Computed values

When BaLa2Co5NiSi6 [I-4m2] is calculated with r²SCAN, the volume per atom is 17 Å³/atom. When Cu8NiCo3 [P3m1, trigonal] is calculated with r²SCAN, the modulus of elasticity in shear is 68 GPa and the elastic modulus is 180 GPa.